DFT results

We ran HSE06 hybrid DFT on MgGa (space group C2/m) and found that its density of states N(E) averaged over approximately E$_{F}$ ± 0.2 eV is 0.326 states/eV per atom and its average electron speed at the Fermi level is 11.58 10⁵ m/s.

When ordered PbHgSe$_{0.5}$Te$_{1.5}$ (space group Pmm2) is calculated with r2SCAN meta-GGA, the density of states N(E) averaged over approximately E$_{F}$ ± 0.2 eV is 0.313 states/eV per atom.

When RbCuFeTe$_{2}$ (space group I$\bar{4}$m2) is calculated with DFT (PBEsol) (remark: not the ground state), the density of states N(E) averaged over approximately E$_{F}$ ± 0.2 eV is 0.735 states/eV per atom, the spin polarisation in the vicinity of the Fermi level is -55.92 % and the highest spin magnetic moment among all atomic sites is 2.884 μB.

When A15 Mo$_{3}$Al (space group Pm$\bar{3}$n) (under uniaxial strain of +2% in the [111] direction, other dimensions fixed) is calculated with SG4, the density of states N(E) averaged over approximately E$_{F}$ ± 0.2 eV is 0.463 states/eV per atom, the E$_{strained}$ − E$_{unstrained}$ is 6.608 meV atom⁻¹ and the uniaxial stress σ (positive in tension) is 7.326 GPa.

When AuCu$_{2}$Hg (space group I$\bar{4}$m2) is calculated with DFT-LDA, the density of states N(E) averaged over approximately E$_{F}$ ± 0.2 eV is 0.291 states/eV per atom and the average electron speed at the Fermi level is 11.87 10⁵ m/s.

We ran DFT-LDA on Ni$_{3}$AuSn$_{3}$ (space group Cm) and found that its density of states N(E) averaged over approximately E$_{F}$ ± 0.2 eV is 0.483 states/eV per atom.

We ran DFT-LDA on Nb$_{5}$Mn (space group Cmmm) and found that its density of states N(E) averaged over approximately E$_{F}$ ± 0.2 eV is 0.981 states/eV per atom.

We ran OFR2 on Zr$_{6}$N (space group P$\bar{3}$1m) (ε_[11$\bar{2}$0] = +1%, uniaxial) and found that its density of states N(E) averaged over approximately E$_{F}$ ± 0.2 eV is 0.859 states/eV per atom.

When ε-Ag$_{3}$Sn (space group Pmmn) (biaxial ε$_{∥}$ = -1%, (100) plane) is calculated with vdW-DF-C09, the density of states N(E) averaged over approximately E$_{F}$ ± 0.2 eV is 0.275 states/eV per atom.

We ran PBEsol+SOC on YNi$_{2}$In (space group P6$_{3}$/mmc) and found that its density of states N(E) averaged over approximately E$_{F}$ ± 0.2 eV is 0.668 states/eV per atom.

When Nb$_{2}$Cu (space group P6$_{3}$/mmc) is calculated with DFT (PBEsol), the density of states N(E) averaged over approximately E$_{F}$ ± 0.2 eV is 0.909 states/eV per atom.

When RuFe2ZnC (space group P4/mmm) (at 15 GPa) is calculated with BLYP, the density of states N(E) averaged over approximately E$_{F}$ ± 0.2 eV is 0.623 states/eV per atom, the spin polarisation in the vicinity of the Fermi level is -63.75 % and the highest spin magnetic moment among all atomic sites is 1.771 μB.

We ran DFT-LDA on Nb4RuCo4Ni (space group P4/mmm) and found that its density of states N(E) averaged over approximately E$_{F}$ ± 0.2 eV is 1.291 states/eV per atom, its spin polarisation in the vicinity of the Fermi level is -0.85 % and its highest spin magnetic moment among all atomic sites is 0.602 μB.

We ran r2SCAN-L on LiIrNiGa (space group F-43m) and found that its density of states N(E) averaged over approximately E$_{F}$ ± 0.2 eV is 0.345 states/eV per atom and its average electron speed at the Fermi level is 6.481 10⁵ m/s.

When W$_{2}$Cr$_{3}$N$_{5}$ (space group P$\bar{6}$m2) is calculated with DFT-LDA, the density of states N(E) averaged over approximately E$_{F}$ ± 0.2 eV is 0.774 states/eV per atom.

When ThBi (space group R$\bar{3}$m) (ε_[0001] = +1%, uniaxial) is calculated with OFR2, the density of states N(E) averaged over approximately E$_{F}$ ± 0.2 eV is 1.048 states/eV per atom and the average electron speed at the Fermi level is 5.511 10⁵ m/s.

When Sr$_{2}$IrPt$_{3}$Tl$_{4}$ (space group P$\bar{4}$m2) is calculated with HSE06 hybrid DFT, the density of states N(E) averaged over approximately E$_{F}$ ± 0.2 eV is 0.367 states/eV per atom.

We ran r2SCAN+SOC on V$_{2}$Ru (space group P$\bar{3}$m1) and found that its density of states N(E) averaged over approximately E$_{F}$ ± 0.2 eV is 0.522 states/eV per atom.

When Pt3Sn (space group Fm-3m) is calculated with HSE06 hybrid DFT, the density of states N(E) averaged over approximately E$_{F}$ ± 0.2 eV is 0.348 states/eV per atom and the average electron speed at the Fermi level is 10.19 10⁵ m/s.

When YbZn$_{2}$P$_{2}$ (space group P$\bar{3}$m1) is calculated with DFT-LDA (remark: doubtful: the average over energy may be far from the value at the Fermi level itself, and can even change the other way), the density of states N(E) averaged over approximately E$_{F}$ ± 0.2 eV is 0.691 states/eV per atom.

When CoAg$_{2}$PdIn$_{2}$ (space group P3m1) is calculated with DFT (PBEsol), the density of states N(E) averaged over approximately E$_{F}$ ± 0.2 eV is 0.629 states/eV per atom, the spin polarisation in the vicinity of the Fermi level is -36.51 % and the highest spin magnetic moment among all atomic sites is 1.087 μB.

When Hf$_{5}$Au$_{3}$ (space group P4/mmm) (shear strain of +4.5% between the [110] and [001] directions) is calculated with r2SCAN meta-GGA, the density of states N(E) averaged over approximately E$_{F}$ ± 0.2 eV is 0.621 states/eV per atom, the E$_{strained}$ − E$_{unstrained}$ is 8.569 meV atom⁻¹ and the tangential stress is 3.197 GPa.

We ran DFT-LDA on LaCoIr (space group Imma) (P = 10 GPa) and found that its density of states N(E) averaged over approximately E$_{F}$ ± 0.2 eV is 0.955 states/eV per atom.

We ran r2SCAN+rVV10 on FePd$_{3}$Au (space group Cmcm) (cell parameters taken from FePd$_{3}$Cu) and found that its density of states N(E) averaged over approximately E$_{F}$ ± 0.2 eV is 0.463 states/eV per atom, its spin polarisation in the vicinity of the Fermi level is -42.52 % and its highest spin magnetic moment among all atomic sites is 3.478 μB.